Crystal & Theory & Result \\
\hline
reaction Ti(N(CH3)2)2Cl2* + H* → Ti(N(CH3)2)2Cl* + HCl* on Si-terminated C49-TiSi2(021) (axes a < c < b) & rev-vdW-DF2 & Ti-Cl separation at the saddle point for the dissociating bond 3.24 Å; Cl-H bond length in the transition state (forming bond) 1.38 Å; magnitude of the TS imaginary frequency with the slab atoms held fixed 58 cm^-1; q_Bader(ads) at the TS -0.69 e; zero-point vibrational energy correction to the forward reaction barrier -0.01 eV \\
reaction Ti(NH3)CpCl2* → Ti(NH3)CpCl* + Cl* on N/Ti-terminated TiN(100) & rev-vdW-DF2 & Ti-Cl separation at the saddle point for the dissociating bond 3.19 Å; magnitude of the TS imaginary frequency with the slab atoms held fixed 93 cm^-1; q_Bader(ads) at the TS -0.33 e; zero-point vibrational energy correction to the forward reaction barrier -0.02 eV \\